DFT results

a-La0.6Ca0.4O1.3 in contact with GaN / dielectric-dependent PBE0 (remark: a learned potential made the glass) / calculated insulator band gap: 4.983 eV
ScIr/3C-SiC(110) interface / DFT-r2SCAN / interface energy: 1.62 J m-2
R-3c GaF3(01-12)/Pnma YScO3(110) junction / r2SCAN+rVV10 / work of separation: 2.15 J m-2 / minimum distance across the interface d_min: 1.82 Å / dipole potential step across the interface: 2.40 eV
Pnma ScAlO3(110)/P6_3/mmc BN(0001) junction / r2SCAN+rVV10 / work of separation: 0.43 J m-2 / minimum distance across the interface d_min: 2.54 Å / dipole potential step across the interface: 0.55 eV